At the BEEF-vdW on rev-vdW-DF2 geometries level, an ordered monolayer of the carboxylic acid C5H10O2 (R-COOH → RCOO* + ½ H2, R = butyl) on bare Ru(10-10) (4.36 molecules per nm², 1 per cell) (remark: not checked against measurements) shows a reaction energy per molecule (from the uncoated surface and the gas, negative if favourable) of -1.77 eV and a work function of the uncoated surface of 4.97 eV.
According to optB88-vdW on rev-vdW-DF2 geometries, an ordered monolayer of the phosphonic acid C2H7O3P (R-PO(OH)2 → RPO3H* + H*, R = ethyl, H* on a surface anion) on bare rutile SnO2(110) (3.11 molecules per nm², 2 per cell) (remark: not checked against measurements; sensitive to the slab's thickness; a proton has passed between the heads, so the equation gives their average form) has a reaction energy per molecule (from the uncoated surface and the gas, negative if favourable) of -3.56 eV.
At the rev-vdW-DF2 level, an ordered monolayer of the thiol C7H8S (R-SH → RS* + H*, R = benzyl, H* on a surface anion) on clean alpha-Al$_2$O$_3$ (0001) (3.41 molecules/nm², 2 per cell) (remark: not checked against measurements) shows a reaction energy per molecule (from the uncoated surface and the gas, negative if favourable) of -2.00 eV and a reaction energy per area (from the uncoated surface and the gas, negative if favourable) of -6.8 eV/nm².
According to rev-vdW-DF2, an ordered monolayer of the alcohol C18H38O (R-OH → RO* + ½ H2, R = octadecyl) on adsorbate-free Rh(111) surface (5.36 molecules/nm², 1 per cell) (remark: not checked against measurements) has a reaction energy per molecule (from the uncoated surface and the gas, negative if favourable) of -1.62 eV, a reaction energy per area (from the uncoated surface and the gas, negative if favourable) of -8.7 eV/nm² and a work function of the uncoated surface of 5.46 eV.
At the rev-vdW-DF2 level, an ordered monolayer of the thiol C18H38S (R-SH → RS* + ½ H2, R = octadecyl) on bare Al(111) (4.15 molecules per nm², 2 per cell) (remark: not checked against measurements; a thicker slab binds a little more weakly) shows a reaction energy per molecule (from the uncoated surface and the gas, negative if favourable) of -2.61 eV and a reaction energy per area (from the uncoated surface and the gas, negative if favourable) of -10.8 eV/nm².
According to optB88-vdW on rev-vdW-DF2 geometries, an ordered monolayer of the carboxylic acid C7H6O2 (R-COOH → RCOO* + ½ H2, R = phenyl) on adsorbate-free Pt(111) surface (3.75 molecules/nm², 1 per cell) (remark: not checked against measurements) has a reaction energy per molecule (from the uncoated surface and the gas, negative if favourable) of -0.68 eV.
According to BEEF-vdW on rev-vdW-DF2 geometries, an ordered monolayer of the phosphonic acid C6H2F5O3P (R-PO(OH)2 → RPO3H* + ½ H2, R = pentafluorophenyl) on pristine (110) face of NiAl (4.33 molecules/nm², 2 per cell) (remark: not checked against measurements) has a reaction energy per molecule (from the uncoated surface and the gas, negative if favourable) of -1.94 eV and a work function of the uncoated surface of 4.89 eV.
At the BEEF-vdW on rev-vdW-DF2 geometries level, an ordered monolayer of the phosphonic acid C2H7O3P (R-PO(OH)2 → RPO3H* + ½ H2, R = ethyl) on adsorbate-free Ta(110) surface (5.21 molecules/nm², 2 per cell) (remark: not checked against measurements) shows a reaction energy per molecule (from the uncoated surface and the gas, negative if favourable) of -2.44 eV and a work function of the uncoated surface of 5.00 eV.